First-principles data

| compound | symmetry | case | method | remark | result | expt. |
|---|---|---|---|---|---|---|
| InGa2Al2As5 (indium gallium aluminum arsenide) | No. 119 | - | GFN1-xTB (tight binding) | - | cell volume per atom 23.4 Å³ per atom | - |
| ScCuS2 | R-3m | - | N12 | - | lowest optical-branch frequency at the BZ center (negative for an imaginary mode) 69.45 cm^-1 | - |
| Gd2S3-type Y2O3 | No. 62 | - | r²SCAN | - | ε(0) 24.6 | Y2O3 (cubic, Ia-3): static permittivity = 15 |
| K2LiF3 (potassium lithium fluoride) | No. 15 | - | GGA-PBEsol | - | Debye temperature Θ_D from the average sound velocity 355.9 K | - |
| ZrOsSn intermetallic | No. 189 | - | SevenNet-l3i5 (machine-learned potential) | - | elastic stiffness constant C11 176.1 GPa; elastic stiffness constant C12 192.8 GPa; elastic stiffness constant C13 133.0 GPa; elastic stiffness constant C33 162.1 GPa; elastic stiffness constant C44 34.82 GPa | - |
| CdZnLa2Cs2Se6 | No. 38 | - | HSE | - | computed E_gap 3.06 eV | - |
| V3C2N | Immm | +1% biaxial strain in the (001) plane | GGA-PBEsol | - | lowest optical-branch frequency at the BZ center (negative for an imaginary mode) 91.05 cm^-1 | - |
| KZn4P3 (potassium zinc phosphide) | No. 166 | - | M06 | - | computed E_gap 1.81 eV | - |
| Ti2N2O | No. 139 | on the lattice of Zr2N2O | r²SCAN | - | computed E_gap 1.10 eV | - |
| Mn2Ge | P63/mmc | -0.5% biaxial strain in the (0001) plane | rev-vdW-DF2 | - | net magnetic moment μ 1.37 μB per atom | - |
| EuMn2As2 | P-3m1 | - | PET-OMat-S (machine-learned potential) | not the ground state | cell volume per atom 19.0 Å³ per atom | - |
| Y2Ni8SnGe (yttrium nickel tin germanide) | No. 71 | - | GGA-PBEsol | - | formation enthalpy -0.47 eV per atom | - |
| Ga6Se5S | Cm | - | PET-OMat-S+D3(BJ) (machine-learned potential) | - | formation enthalpy -0.58 eV per atom | - |
| Sn2Si3Ge5 | No. 160 | - | r²SCAN-L | doubtful: it includes the strain energy of another functional's geometry | formation enthalpy 0.09 eV per atom | - |
| NbCrCo intermetallic | No. 74 | at 6 GPa | r²SCAN | - | electronic density of states near the Fermi level (within about 0.2 eV) 1.221 states/eV per atom | - |
| TiAg5 intermetallic | No. 123 | - | HSE | doubtful: a missing or small moment may come from starting with too little spin, or none | formation enthalpy 0.08 eV per atom | - |
| WNi3 intermetallic | No. 223 | - | GGA-PBEsol | - | cell volume per atom 11.7 Å³ per atom | - |
| TaIrPtAl intermetallic | No. 160 | - | r²SCAN | doubtful: it relaxed to a cell whose proportions differ from the given one's by over 8% | cell volume per atom 15.7 Å³ per atom | - |
| TaNb4CN4 | P3m1 | - | MACE-MPA-0 (machine-learned potential) | - | elastic stiffness constant C44 96.76 GPa; VRH Poisson's ratio 0.328; polycrystalline longitudinal sound velocity 7.631 km/s; polycrystalline shear wave velocity 3.862 km/s; Debye temperature Θ_D from the average sound velocity 578.6 K | - |
| ScTlSe2 (scandium thallium selenide) | No. 194 | - | MN15-L | - | m_h* (harmonic average over directions) 0.292 m_e | - |
| Ir2ZnGa intermetallic | No. 225 | - | r²SCAN | - | electron-phonon coupling strength λ 0.122; electronic mean free path at room temperature 38.67 nm | - |
| Eu2Ag2Al | Immm | - | HISS | - | cell volume per atom 27.0 Å³ per atom | - |
| V3C (vanadium carbide) | No. 63 | - | HSE | - | formation enthalpy -0.51 eV per atom | - |
| IrRhZn4Si2 (iridium rhodium zinc silicide) | No. 187 | - | PET-OMAD-S (machine-learned potential) | without LO-TO splitting | highest-frequency Γ mode without LO–TO splitting 408 cm^-1 | - |
| BaRu2Sb2 (barium ruthenium antimonide) | No. 139 | - | GGA-PBEsol | - | lowest optical-branch frequency at the BZ center (negative for an imaginary mode) 88.11 cm^-1 | - |
| Ga3In2P3S3 | No. 25 | - | r²SCAN | - | formation enthalpy -0.61 eV per atom | - |
| Al2In2AsP3 | No. 156 | - | LAK | - | cell volume per atom 24.3 Å³ per atom | - |
| SnPtS3Se | Cm | +1% uniaxial strain along [001] | HSE06+D3(BJ) | - | computed E_g (direct) 1.865 eV; E_strained − E_unstrained 0.866 meV per atom; σ_uniaxial (tensile > 0) 1.383 GPa | - |
| ZrWGeS6 | P3m1 | - | LDA | - | cell volume per atom 18.3 Å³ per atom | - |
| BaSrSn2Te4 (barium strontium tin telluride) | No. 10 | - | PET-OMat-S (machine-learned potential) | - | formation enthalpy -0.98 eV per atom | - |
| Zr2N2Te | No. 194 | -1% biaxial strain in the (0001) plane | PET-MAD-S 1.6 (machine-learned potential) | - | cell volume per atom 16.5 Å³ per atom | - |
| LiNbF6 (lithium niobium fluoride) | No. 225 | - | SCAN+rVV10 | - | formation enthalpy -3.40 eV per atom | - |